Calculated properties

We ran DD-PBE0 on interstitial O2 in low-density a-InGaZnO4 (5.53 g/cm³) (at a site beside a void where it rests at charge 0 as a triplet O2 molecule, with O bonded to no metal, and O bonded to no metal) (remark: a learned potential made the glass; not checked against measurements, and a related check on crystals missed; one site in one model; includes a lasting rearrangement of the glass) and found that its E_CBM - E(0/2-) is 0.46 eV, its E_CBM - E(0/-) is 0.45 eV and its E_CBM - E(-/2-) is 0.46 eV.